{"compound": "tetragonal Ga₄PdNi₃La₂", "space_group": "#115", "method": "DFT (r2SCAN)", "resistivity × MFP, worst axis [×10⁻¹⁶ Ω m²]": 29.0}
{"compound": "orthorhombic Sn₂Ni₃CuS₈", "space_group": "#44", "method": "DFT (r2SCAN)", "resistivity × MFP, worst axis [×10⁻¹⁶ Ω m²]": 68.0, "transport spin polarization [%]": 100}